[r2SCAN] tetragonal WSi₂ (tungsten disilicide) (space group I4/mmm), Heᵢ center, under 1 bar of He, if no compound forms (remark: not checked against measurements): log10 of the solubility in He atoms per host atom (100 °C) = -86.8, log10 of the solubility in He atoms per host atom (400 °C) = -51.1, log10 of the solubility in He atoms per host atom (800 °C) = -34.6